DFT results

optB88-vdW run on SrHN (I4mm, No. 107), (100) facet, 9.4 Å thick layer finished: VBM depth below vacuum = 1.96 eV
DFT-PBEsol run on eta-uranic oxide, (100) facet, 10.4 Å thick layer finished: VBM depth below vacuum = 7.04 eV
rMS-RPBEl run on Ga4BP5 (R3m), (11-20) surface, 3.7 Å film finished: VBM depth below vacuum = 5.57 eV
DFT-PBEsol run on Ge3Si2 (I4_1/amd, No. 141), (001) facet, 7.0 Å film with H-terminated surfaces finished: VBM depth below vacuum = 5.02 eV
HSE12 run on AcPtI, isolated sheet finished: VBM depth below vacuum = 5.04 eV
DFT-r2SCAN run on PbFCl-type NdSF, (001) facet, 6.8 Å thick layer finished: VBM depth below vacuum = 6.68 eV
DFT (LDA) run on BaMgF4 (barium magnesium tetrafluoride), film with its surfaces parallel to the (010) planes, around 7 angstroms thick, outermost fluorine swapped out for hydrogen finished: VBM depth below vacuum = 5.56 eV
SCAN run on In2SbBi (I-42d, No. 122), (110) facet, 4.7 Å thick layer finished: VBM depth below vacuum = 4.71 eV
DFT-r2SCAN run on SrCaHgAs2 (Cmc21), (110) surface, 12.7 Å film finished: VBM depth below vacuum = 3.24 eV
PBEsol+D3 run on Sn2Ge2S3Se5 (Pm, No. 6), isolated sheet, number of layers: 3 (remark: doubtful) finished: VBM depth below vacuum = 6.11 eV
HSE06+D3 run on SbAsTe3 (C2/m, No. 12), isolated sheet, 1L nanosheet finished: VBM depth below vacuum = 4.93 eV
rev-vdW-DF2 run on AlSe (P63mc), sheet, 1 layer finished: VBM depth below vacuum = 6.06 eV
DFT-r2SCAN run on Cu2HgSnS4 (Pmn2_1, No. 31), (110) facet, 10.1 Å thick layer finished: VBM depth below vacuum = 4.97 eV
HISS+SOC run on YAgSnTe3 (P2_1/m, No. 11), (001) facet, 9.4 Å thick layer finished: VBM depth below vacuum = 5.63 eV
HISS run on RbAu2PSe4 (I222), (010) surface, 12.0 Å film finished: VBM depth below vacuum = 6.15 eV
DFT-r2SCAN run on Sr2SnO4 (Cmce), (110) surface, 10.4 Å film finished: VBM depth below vacuum = 5.29 eV
HISS run on Rb2AgAuH6 (I4/mmm, No. 139), (100) facet, 5.8 Å thick layer finished: VBM depth below vacuum = 5.70 eV
DFT (LDA) run on Ga2Al2P3As (P3m1), (11-20) surface, 3.9 Å film finished: VBM depth below vacuum = 5.99 eV
DFT-HSE06 run on GaAlSe3, Sn_Ga in a sheet, site fraction 1/6 finished: VBM depth below vacuum = 6.21 eV
HSEsol run on Na2HfI6, sheet finished: VBM depth below vacuum = 7.21 eV
r2SCAN+D3(BJ) run on InSbSSe2, V_Se⁰ (next to 3 Sb) in a sheet, supercell of 35 atoms (remark: doubtful) finished: VBM depth below vacuum = 5.36 eV
DFT-r2SCAN run on MgSbSe2I (C2/m, No. 12), (010) facet, 8.1 Å thick layer finished: VBM depth below vacuum = 5.90 eV
DFT-HSE06 run on Ga3Al2N2P3 (I-4m2), (100) surface, 7.2 Å film finished: VBM depth below vacuum = 5.28 eV
DFT-r2SCAN run on HgZnS2 (R3m), (11-20) surface, 7.9 Å film finished: VBM depth below vacuum = 6.12 eV